Calculated properties

At the a mean-field microkinetic model on rev-vdW-DF2 (worse than guessing on published processes) level, Ru thermal ALD on the Ru(10-15) surface with Ru(acac)3 as the precursor and O₂ as the co-reactant (doses: 10 Pa for 2 s then 100 Pa for 10 s, with 5 s purges, acac: acetylacetonate) (remark: this model missed its lab check; every site acts as a step edge in the model; the precursor already loosens a ligand as it lands; the model has no sink for the precursor's carbon, so any that stays limits growth; no sign that the precursor is stable; saturation is unsure, as dense layers rebuild the surface; rests on which adsorbates are assumed to crowd each other; the precursor may go on decomposing, so the real window may end far lower; the film may be impure) shows a maximum ALD window temperature in a 50–400 °C scan of 400 °C.
According to a mean-field microkinetic model on optB88-vdW//rev-vdW-DF2 (worse than guessing on published processes), Ir deposition on an Ir(211) substrate by thermal ALD with sequential exposures to Ir(CH₂CHCH₂)₃ and then NH₃ (doses: 10 Pa for 2 s then 100 Pa for 10 s, with 5 s purges) (remark: this model missed its lab check; every site acts as a step edge in the model; the precursor already loosens a ligand as it lands; the model has no sink for the precursor's carbon, so any that stays limits growth; no sign that the precursor is stable; near this end, growth that counts as self-limited may still rise with the dose) has a maximum ALD window temperature in a 50–400 °C scan of 300 °C.
At the a mean-field microkinetic model on optB88-vdW//rev-vdW-DF2 (worse than guessing on published processes) level, thermal atomic layer deposition of Rh on Rh(211) from Rh(acac)(CO)₂ and O₃, with the metal precursor dosed first (doses: 10 Pa for 2 s then 100 Pa for 10 s, with 5 s purges, acac: acetylacetonate) (remark: this model missed its lab check; every site acts as a step edge in the model; the precursor already loosens a ligand as it lands; the model has no sink for the precursor's carbon, so any that stays limits growth; no sign that the precursor is stable; saturation is unsure, as dense layers rebuild the surface) shows a maximum ALD window temperature in a 50–400 °C scan of 400 °C.
According to a mean-field microkinetic model on RPBE//rev-vdW-DF2 (worse than guessing on published processes), thermally driven ALD of molybdenum on Mo(321) with [MoCp(η3-C3H5)(CO)2] in the first half-cycle and O₃ in the second (doses: 10 Pa for 2 s then 100 Pa for 10 s, with 5 s purges) (remark: this model missed its lab check; every site acts as a step edge in the model; the precursor already loosens a ligand as it lands; the model has no sink for the precursor's carbon, so any that stays limits growth; no sign that the precursor is stable; temperatures at which the model couldn't be solved count as giving no growth; saturation is unsure, as dense layers rebuild the surface; near this end, the outcome rests on a by-product's vapour pressure, which is very unsure; near this end, etching may be this functional's error) has a maximum ALD window temperature in a 50–400 °C scan of 325 °C.
According to a mean-field microkinetic model on rev-vdW-DF2 (worse than guessing on published processes), an AB-type thermal ALD process (A = [RhCl(CO)₂]2, B = SiH₃Cl) for RhSi on Si-terminated RhSi(011) in the MnP structure (lattice constants b < a < c) (doses: 10 Pa for 2 s then 100 Pa for 10 s, with 5 s purges) (remark: this model missed its lab check; growth from the precursor alone may be false; the model has no sink for the precursor's carbon, so any that stays limits growth; no sign that the precursor is stable; some by-products' volatility is assumed; saturation is unsure, as dense layers rebuild the surface; the precursor may go on decomposing, so the real window may end far lower; the film may be impure; a dose's limit may be the assumed depth at some temperatures) has a maximum ALD window temperature in a 50–400 °C scan of 350 °C.